Computed values

At the r²SCAN level, Ce1 Ga1 O3 [#167] shows a net magnetization of 0.20 μ_B/atom. At the PBEsol level, a thin (111)-oriented layer of B1 Cr2 Pt6 (approximately 14 Å thick, indexed in the ordered unit cell, with Mo on the outermost Cr sites) shows a net magnetization of 0.66 μ_B/atom. According to TASK, Mg2 Ni1 O4 Zn1 [#6] has a net magnetization of 0.25 μ_B/atom. At the HSE06 level, the (010) surface of Cs2K2OsO4 [C2/m] (6.4 Å film) shows a net magnetization of 0.22 μ_B/atom.